Computed values

rev-vdW-DF2 gives the reaction RuCl(CO)* → RuCl* + CO* on Ru/Si-terminated CsCl-type RuSi(110) (remark: this method missed its lab check) an intrinsic activation energy of the surface step, from the adsorbed reactant of 0.80 eV. rev-vdW-DF2 gives ring cleavage of surface-bound cyclo[CCCHCHCHCH] to give the open-chain species CCHCHCHCHC* on Ru(10-11) (remark: this method missed its lab check) an intrinsic activation energy of the surface step, from the adsorbed reactant of 1.28 eV. r2SCAN+rVV10//rev-vdW-DF2 predicts that the reaction (Cp)* → CHCHCHCHCH* on Si-terminated C49-TiSi2(021) (axes a < c < b) (remark: the same calculation in rev-vdW-DF2 missed its lab check) has an intrinsic activation energy of the surface step, from the adsorbed reactant of 0.88 eV. r2SCAN+rVV10//rev-vdW-DF2 gives SiHOH* dissociation to OH* and SiH* on the silicon-terminated hexagonal MoSi₂(10-11) surface (remark: the same calculation in rev-vdW-DF2 missed its lab check) an intrinsic activation energy of the surface step, from the adsorbed reactant of 0.23 eV. RPBE//rev-vdW-DF2 gives the dissociation of adsorbed SiCl₃CH₃ into adsorbed SiCl₂CH₃ and Cl on Cu(111) (remark: the reactant is unbound in this method, so this means little) an intrinsic activation energy of the surface step, from the adsorbed reactant of 1.38 eV. r2SCAN+rVV10//rev-vdW-DF2 gives the reaction CHOH* → COH* + H* on Co/Si-terminated CoSi2(110) (remark: the same calculation in rev-vdW-DF2 missed its lab check) an intrinsic activation energy of the surface step, from the adsorbed reactant of 1.02 eV. optB88-vdW//rev-vdW-DF2 gives the elementary step acac* → CH₃CCHC(CH₃)O* + O* on the (110) surface of molybdenum (acac: acetylacetonate) (remark: the same calculation in rev-vdW-DF2 missed its lab check) an intrinsic activation energy of the surface step, from the adsorbed reactant of 0.42 eV. optB88-vdW//rev-vdW-DF2 gives the reaction Mo((CH3)3CN)(NH)* → Mo((CH3)3CN)* + NH* on Mo/N-terminated β-Mo2N(001) (remark: the same calculation in rev-vdW-DF2 missed its lab check; the program warned about an electronic state) an intrinsic activation energy of the surface step, from the adsorbed reactant of 1.51 eV. rev-vdW-DF2 gives the reaction CH3OH* → CH3O* + H* on Si-terminated MnP-type RhSi(011) (axes b < a < c) (remark: this method missed its lab check) an intrinsic activation energy of the surface step, from the adsorbed reactant of 0.27 eV and an apparent activation energy relative to the gas-phase reactant of -0.63 eV. optB88-vdW//rev-vdW-DF2 gives the dissociation of adsorbed CCHCHCCCHO into adsorbed CCHCHCCCO and H on Ir(211) (remark: the same calculation in rev-vdW-DF2 missed its lab check) an intrinsic activation energy of the surface step, from the adsorbed reactant of 0.81 eV. rev-vdW-DF2 predicts that the reaction Al(iPr-amd)(C2H5)* → Al(iPr-amd)* + C2H5* on Al/Co-terminated CoAl(110) (iPr-amd: N,N'-diisopropylacetamidinate) (remark: this method missed its lab check) has an intrinsic activation energy of the surface step, from the adsorbed reactant of 0.09 eV. rev-vdW-DF2 predicts that the reaction Al(CH3)3* → Al(CH3)2* + CH3* on Al/Ni-terminated NiAl(110) precovered with 4.3 CO per nm² (0.94 nm² cell) (remark: this method missed its lab check on clean surfaces' barriers) has an intrinsic activation energy of the surface step, from the adsorbed reactant of 0.15 eV, an apparent activation energy relative to the gas-phase reactant of -0.77 eV and a transition-state destabilization relative to the clean surface, both energies referenced to the gas (positive = less stable) of 0.01 eV. r2SCAN+rVV10//rev-vdW-DF2 gives I transfer from adsorbed SiI₂N(C(CH₃)(NCH(CH₃)₂))(CH(CH₃)₂) to the Ni/Si-terminated NiSi(111) surface (forming SiIN(C(CH₃)(NCH(CH₃)₂))(CH(CH₃)₂)* and I*) (remark: the same calculation in rev-vdW-DF2 missed its lab check; the saddle has no imaginary mode on a rigid slab; close to its periodic image, so may depend on the cell's size) an intrinsic activation energy of the surface step, from the adsorbed reactant of 0.04 eV. optB88-vdW//rev-vdW-DF2 gives the reaction Rh(CH2CHCHCH2)(Cp)* → Rh(CH2CHCCH2)(Cp)* + H* on Rh(211) precovered with 11.2 H per nm² (supercell area of 1.78 nm²) (remark: the same calculation in rev-vdW-DF2 missed its lab check on clean surfaces' barriers) an intrinsic activation energy of the surface step, from the adsorbed reactant of 0.58 eV and an apparent activation energy relative to the gas-phase reactant of -2.09 eV. r2SCAN+rVV10//rev-vdW-DF2 gives AlH₂(N(CH₃)₂)* → AlH₂* + N(CH₃)₂* on the Al-terminated RuAl(100) surface (remark: the same calculation in rev-vdW-DF2 missed its lab check) an intrinsic activation energy of the surface step, from the adsorbed reactant of 1.40 eV and an apparent activation energy relative to the gas-phase reactant of -1.56 eV. r2SCAN+rVV10//rev-vdW-DF2 predicts that the reaction Ta((CH3)3CN)(N(CH3)2)2(NH3)* → Ta((CH3)3CN)(HN(CH3)2)(N(CH3)2)(NH2)* on N-terminated ε-TaN(10-11) (remark: the same calculation in rev-vdW-DF2 missed its lab check) has an intrinsic activation energy of the surface step, from the adsorbed reactant of 0.80 eV. RPBE//rev-vdW-DF2 predicts that *N(CH₃)₃ → *CH₃N(CH₂)CH₃ + *H on Al₃Ti(110) (Al-terminated) has an intrinsic activation energy of the surface step, from the adsorbed reactant of 1.72 eV and an apparent activation energy relative to the gas-phase reactant of 1.45 eV. r2SCAN+rVV10//rev-vdW-DF2 predicts that the surface dissociation step AlHF* + * → AlH* + F* on Al/Ir-terminated IrAl(110) (remark: the same calculation in rev-vdW-DF2 missed its lab check; a bond is so stretched that an adsorbate may be little more than its pieces) has an intrinsic activation energy of the surface step, from the adsorbed reactant of 1.98 eV. r2SCAN+rVV10//rev-vdW-DF2 predicts that the reaction SiBr3N(CH3)2* → SiBr2N(CH3)2* + Br* on Si-terminated TaSi2(10-12) (remark: the same calculation in rev-vdW-DF2 missed its lab check) has an intrinsic activation energy of the surface step, from the adsorbed reactant of 0.55 eV and an apparent activation energy relative to the gas-phase reactant of -0.26 eV. rev-vdW-DF2 gives the dissociation of adsorbed WOCl₂ into adsorbed WOCl and Cl on W(110) (remark: this method missed its lab check) an intrinsic activation energy of the surface step, from the adsorbed reactant of 0.23 eV. optB88-vdW//rev-vdW-DF2 gives the dissociation of adsorbed CH₃C(O)N into adsorbed CH₃CO and N on Ni(111) (remark: the same calculation in rev-vdW-DF2 missed its lab check) an intrinsic activation energy of the surface step, from the adsorbed reactant of 1.02 eV. RPBE//rev-vdW-DF2 predicts that *MoH₂ → *MoH + *H on Mo₃Si(110) (Si-terminated) (remark: the top lies below the separated reactants or products) has an intrinsic activation energy of the surface step, from the adsorbed reactant of 0.23 eV. r2SCAN+rVV10//rev-vdW-DF2 predicts that *CH₃NH₂ → *CH₃NH + *H on NbSi₂(10-12) (Si-terminated) (remark: the same calculation in rev-vdW-DF2 missed its lab check; the surface itself rearranges) has an intrinsic activation energy of the surface step, from the adsorbed reactant of 1.14 eV. RPBE//rev-vdW-DF2 predicts that decomposition of adsorbed CHNH₂ to adsorbed NH₂ and adsorbed CH on Al-terminated θ-CuAl₂(001) has an intrinsic activation energy of the surface step, from the adsorbed reactant of 1.02 eV.